Calculated properties

clean (111) surface of copper, surface Cu atom (bonded to 9 Cu, and to C of the adsorbate; level with the adsorbate-free surface's top heavy atom; one of 3 alike) beside the adsorbed product of the step NMe2* → NMe* + CH3* (earlier: NMe2 is adsorbed alone), at a coverage of 1.14/nm²; PBEsol ΔSCF on r2SCAN+rVV10 geometries (remark: its lab check passed, but had no case like this; the product may have lower forms); core-level Cu 2p3/2 binding energy (from the Fermi level, calibrated to one measured line): 932.66 eV; core-level Cu 2p3/2 binding-energy shift (relative to the substrate's own line): -0.15 eV